How well do first-principles methods describe K3Fe2F7 (I4/mmm)?

### Lattice constant c
| source | value | notes |
|---|---|---|
| experiment | 21.15 Å | Sr3Ti2O7 type |
| PBE+U | 21.2 Å | calculated |

### Lattice constant a
| source | value | notes |
|---|---|---|
| experiment | 4.13 Å | Sr3Ti2O7 type |
| PBE+U | 4.241 Å | calculated |